DFT results

crystal  symmetry  system  theory  WF [eV]
Mg₅Ga₄Al₄  I4/m  (100) face, t_film = 7.7 Å  HSE06  3.8
SnHgS₂  P1̄  (010) face, t_film = 10.4 Å  r2SCAN  5.3
Ti2RuSi2  -  (100) film, about 9 Å thick (on the ordered crystal's own axes), with V for the outermost Ti  r2SCAN  4.7
LaCoSb₂  P4/nmm  (101) face, t_film = 4.0 Å  PBEsol  4.2
TaNbN  P2₁/m  (001) face, t_film = 10.8 Å  LDA  3.9
NbCuAl  I4mm  (100) face, t_film = 4.3 Å  BEEF-vdW  4.2
Ba₅Sr₄Mg  P4/mmm  (110) face, t_film = 9.2 Å  PBEsol  2.5
CaMg3Zn  P21/m  (010) surface, 6.4 Å film  r2SCAN  3.3